With HISS, we obtain for an As dangling bond (backed by one Al, one Ga and one In) with added SH near the interface of Al2O3 on As-terminated In0.5Ga0.5As(001) (0.8 Å into the In0.5Ga0.5As from interface 2, the lower As-terminated (001) face of In0.5Ga0.5As against Al2O3) (remark: one site in one model; the defect moves or rebonds away from this site; the site was built around H, so may be tight; a lower structure may be missing; the passivant also bonds to other atoms; includes a wider rearrangement of the stack; a nearby site is lower; a lower state of another sort isn't counted; not checked against measurements) a binding energy (positive if bound) relative to a free SH radical (Fermi level at the VBM of In0.5Ga0.5As) of 1.37 eV and a binding energy (positive if bound) relative to a free SH radical (Fermi level at mid-gap of In0.5Ga0.5As) of 1.78 eV.